Simulation summary

AuCl(OH)(H2O)2⁺ (aq), four-coordinate square planar, total spin 0 | B3LYP-D4/C-PCM with no outer waters | bond length from Au to Cl: 2.271 Å | bond length from Au to hydroxide: 1.943 Å | shortest bond length from Au to water: 2.081 Å | longest bond length from Au to water: 2.091 Å